gaseous GeEt2Cl2⁻, doublet, anion of: dichlorodiethylgermane / ωB97X-D3(BJ) / Hirshfeld charge on the Ge atom: 0.22 e / Hirshfeld charge on each ethyl ligand: -0.20 e / Hirshfeld charge on each Cl atom: -0.41 e / Hirshfeld spin population on the Ge atom: 0.55 / Hirshfeld spin population on each ethyl ligand: 0.08 / Hirshfeld spin population on each Cl atom: 0.15
gaseous Ge(O)Me2, name: dimethyloxogermanium / ωB97X-D3(BJ) / Hirshfeld charge on the Ge atom: 0.54 e / Hirshfeld charge on the O atom: -0.48 e / Hirshfeld charge on each methyl ligand: -0.03 e
gaseous GeH3(vinyl)⁺, doublet, cation of: vinylgermane / ωB97X-D3(BJ) / Hirshfeld charge on the Ge atom: 0.45 e / least positive Hirshfeld charge on one lone H on the central Ge: -0.01 e / most positive Hirshfeld charge on one lone H on the central Ge: 0.01 e / Hirshfeld charge on the vinyl ligand: 0.55 e / Hirshfeld spin population on the Ge atom: 0.07 / lowest Hirshfeld spin population on one lone H on the central Ge: 0.00
gaseous GeH⁺, singlet, cation of: germylidyne radical / ωB97X-D3(BJ) / Hirshfeld charge on the Ge atom: 1.02 e / Hirshfeld charge on the H atom: -0.02 e
gaseous GeH3(NEtMe), name: (ethylmethylamino)germane / ωB97X-D3(BJ) / Hirshfeld charge on the Ge atom: 0.33 e / least positive Hirshfeld charge on one lone H on the central Ge: -0.08 e / most positive Hirshfeld charge on one lone H on the central Ge: -0.06 e / Hirshfeld charge on the ethylmethylamido ligand: -0.13 e
gaseous GeClBr2⁺, singlet, cation of: dibromochlorogermyl radical / ωB97X-D3(BJ) / Hirshfeld charge on the Ge atom: 0.59 e / Hirshfeld charge on the Cl atom: 0.08 e / Hirshfeld charge on each Br atom: 0.17 e
gaseous GeH(OH)⁺, doublet, cation of: hydrido(hydroxo)germanium / ωB97X-D3(BJ) / Hirshfeld charge on the Ge atom: 0.88 e / Hirshfeld charge on the lone H on the central Ge: 0.09 e / Hirshfeld charge on the hydroxo ligand: 0.04 e / Hirshfeld spin population on the Ge atom: 0.65 / Hirshfeld spin population on the lone H on the central Ge: 0.20 / Hirshfeld spin population on the hydroxo ligand: 0.15
gaseous GeOF2⁺, doublet, cation of: difluorooxogermanium / ωB97X-D3(BJ) / Hirshfeld charge on the Ge atom: 1.12 e / Hirshfeld charge on the O atom: 0.03 e / Hirshfeld charge on each F atom: -0.07 e / Hirshfeld spin population on the Ge atom: 0.04 / Hirshfeld spin population on the O atom: 0.95 / Hirshfeld spin population on each F atom: 0.00
gaseous Ge(SiH3), name: (silyl)germanium / ωB97X-D3(BJ) / Hirshfeld charge on the Ge atom: 0.10 e / Hirshfeld charge on the silyl ligand: -0.10 e / Hirshfeld spin population on the Ge atom: 0.87 / Hirshfeld spin population on the silyl ligand: 0.12
gaseous GeH3Me, name: methylgermane / ωB97X-D3(BJ) / Hirshfeld charge on the Ge atom: 0.28 e / Hirshfeld charge on each lone H on the central Ge: -0.07 e / Hirshfeld charge on the methyl ligand: -0.08 e
gaseous GeMe3(tBu)⁺, doublet, cation of: (tert-butyl)trimethylgermane / ωB97X-D3(BJ) / Hirshfeld charge on the Ge atom: 0.51 e / Hirshfeld charge on each methyl ligand: 0.02 e / Hirshfeld charge on the tert-butyl ligand: 0.43 e / Hirshfeld spin population on the Ge atom: 0.20 / Hirshfeld spin population on each methyl ligand: 0.03 / Hirshfeld spin population on the tert-butyl ligand: 0.70
gaseous GeCl(NH2)2, name: diamidochlorogermanium / ωB97X-D3(BJ) / Hirshfeld charge on the Ge atom: 0.38 e / Hirshfeld charge on the Cl atom: -0.21 e / least positive Hirshfeld charge on one amido ligand: -0.10 e / most positive Hirshfeld charge on one amido ligand: -0.07 e / Hirshfeld spin population on the Ge atom: 0.62 / Hirshfeld spin population on the Cl atom: 0.12
gaseous GeCl2Br⁻, singlet, anion of: bromodichlorogermyl radical / ωB97X-D3(BJ) / Hirshfeld charge on the Ge atom: 0.06 e / Hirshfeld charge on each Cl atom: -0.35 e / Hirshfeld charge on the Br atom: -0.36 e
gaseous GeCl3(OAc), name: (acetato)trichlorogermane / ωB97X-D3(BJ) / Hirshfeld charge on the Ge atom: 0.49 e / least positive Hirshfeld charge on one Cl atom: -0.12 e / most positive Hirshfeld charge on one Cl atom: -0.10 e / Hirshfeld charge on the acetato ligand: -0.18 e
gaseous GeMeBr⁻, doublet, anion of: bromo(methyl)germanium / ωB97X-D3(BJ) / Hirshfeld charge on the Ge atom: -0.28 e / Hirshfeld charge on the methyl ligand: -0.29 e / Hirshfeld charge on the Br atom: -0.43 e / Hirshfeld spin population on the Ge atom: 0.85 / Hirshfeld spin population on the methyl ligand: 0.09 / Hirshfeld spin population on the Br atom: 0.07
gaseous GeHF2Cl, name: chlorodifluorogermane / ωB97X-D3(BJ) / Hirshfeld charge on the Ge atom: 0.57 e / Hirshfeld charge on the H atom: -0.01 e / Hirshfeld charge on each F atom: -0.22 e / Hirshfeld charge on the Cl atom: -0.11 e